Simulation summary

BaAg$_{2}$Sb$_{2}$ (I4/mmm, tetragonal) was studied in TM, where its calculated E$_{gap}$ equals 0.0 eV.
K$_{2}$ScInO$_{4}$ (P$\bar{3}$m1, trigonal) (1 + 1 superlattice) was studied in mBJ, where its median optical transition energy E$_{med}$ equals 9.769 eV.